r²SCAN run on MoZrS4 (Cmmm, #65) finished: DOS near EF (about ±0.2 eV) = 0.758 states/eV per atom
GGA-PBE run on ordered Hf0.25Ti0.75O2 (Cm, #8), at a pressure of 5 GPa finished: longest Hf bond length in the first coordination shell = 2.267 angstrom, volume change = -2.862 %
PBE0@PBE run on hexagonal diamond (carbon), +1.6% equibiaxial strain in (0001) finished: calculated minimum direct band gap = 6.679 eV [experiment: unstrained C (diamond, Fd-3m): smallest direct gap = 7.35 eV]
DFT-LDA run on Sr2NbPbO6 (P4/mmm, #123) (remark: doubtful: it includes the strain energy of another functional's geometry) finished: formation energy from the elements = -2.60 eV atom⁻¹